Simulation summary

Nb₂WV₃C₃ (R3)
functional: TPSS
volume: 12 Å^3/atom

GeSiO₄ (P2₁/c)
functional: PBE
E_f: -2.1 eV per atom

gallium(III) arsenide, (101̄0) surface slab, about 10 Å thick
functional: LDA
E_vac − E_CBM: 4.2 eV

Pt₂GeSi (Pmn2₁)
functional: PW91
remark: doubtful: it includes the strain energy of another functional's geometry
E_f: -0.5 eV per atom

D023 ZrAl3 (I4/mmm), (100) surface, 8.0 Å film
functional: PET-MAD-S 1.6 (machine-learned potential)
E_surf: 1.8 J m-2

In2Sb2Te5Se, sheet
functional: PBEsol
E_f: -0.2 eV per atom

AuCuSn₈ (C222)
functional: PBE
bulk modulus B0: 51 GPa

antimony selenoiodide (Pnma), S substitutional on I (S_I), 1 in 8
functional: PBE+D3(BJ)
total magnetization of the cell: 0.964 μB
highest spin magnetic moment among all atomic sites: 0.146 μB